DFT results

## monoclinic GeSi13 [No. 8], under 1.5 GPa pressure
GFN1-xTB (tight binding) results
harmonic average of the effective mass of holes over crystal directions: 0.286 mₑ

## orthorhombic Y3TaO7 [No. 63], (010)-plane biaxial strain: -1%
r2SCAN results
harmonic average of the effective mass of holes over crystal directions: 1.746 mₑ
strain energy: 3.042 meV atom⁻¹
mean in-plane normal stress in the tension-positive convention: -3.463 GPa

## GaAlP2 [P3m1], -2% biaxial strain in the (0001) plane
GLLB-SC results
harmonic average of the effective mass of holes over crystal directions: 0.367 mₑ

## monoclinic C4Br2F6Te [No. 15]
rVV10 results
remark: doubtful
harmonic average of the effective mass of holes over crystal directions: 2.305 mₑ

## cubic BeTiIrAl [No. 216]
N12 results
harmonic average of the effective mass of holes over crystal directions: 0.639 mₑ
isotropic shear modulus μ (Hill approximation): 100.8 GPa
E_VRH: 256.3 GPa
single-crystal elastic constant C11: 252.4 GPa
single-crystal elastic constant C12: 153.7 GPa

## monoclinic SrAg2GeS3Se [No. 4]
r2SCAN results
harmonic average of the effective mass of holes over crystal directions: 0.417 mₑ

## rhombohedral NaLaTi2O6 [No. 146]
optB88-vdW results
harmonic average of the effective mass of holes over crystal directions: 2.514 mₑ

## Ba2YNbO6 [Fm-3m], +1% uniaxial strain along [111], other dimensions held
PBEsol results
remark: doubtful
harmonic average of the effective mass of holes over crystal directions: 1.405 mₑ

## Ga2S3 [Cm], +1.6% uniaxial strain along [001]
GLLB-SC results
remark: doubtful
harmonic average of the effective mass of holes over crystal directions: 1.193 mₑ

## monoclinic Hg3Bi2S2Cl8 [No. 12]
rev-vdW-DF2 results
remark: doubtful
harmonic average of the effective mass of holes over crystal directions: 3.194 mₑ

## rhombohedral ordered Hg0.2Mg0.8Te [No. 160]
r2SCAN+rVV10 results
harmonic average of the effective mass of holes over crystal directions: 0.259 mₑ

## monoclinic Rb2Al2BiAsH2 [No. 6]
PBEsol results
remark: doubtful
harmonic average of the effective mass of holes over crystal directions: 0.269 mₑ

## orthorhombic MgCdHg2S4 [No. 25]
r2SCAN results
harmonic average of the effective mass of holes over crystal directions: 0.322 mₑ
isotropic shear modulus μ (Hill approximation): 16.62 GPa
E_VRH: 45.60 GPa
Poisson's ratio (Voigt–Reuss–Hill average): 0.372
v_L (polycrystal): 3.842 km s⁻¹

## rhombohedral La2SnI2 [No. 166]
r2SCAN+D3(BJ) results
harmonic average of the effective mass of holes over crystal directions: 0.708 mₑ

## tetragonal CO2 [No. 136], under 8 GPa pressure
r2SCAN+D3(BJ) results
remark: doubtful
harmonic average of the effective mass of holes over crystal directions: 1.810 mₑ

## Mo2S2SeTe [P3m1], -1% biaxial strain in the (0001) plane
r2SCAN+D3(BJ) results
harmonic average of the effective mass of holes over crystal directions: 1.094 mₑ
strain energy: 3.222 meV atom⁻¹
mean in-plane normal stress in the tension-positive convention: -2.450 GPa